## RhIrMoW (space group Pmmm), neutral Ir-site vacancy, 32-atom host supercell
DFT-r2SCAN results
density of states within about 0.4 eV of the Fermi level: 0.615 states/eV per atom

## Al2Sc (space group Cmmm), neutral Al self-interstitial, 72-atom host supercell
HSE12s results
density of states within about 0.4 eV of the Fermi level: 0.331 states/eV per atom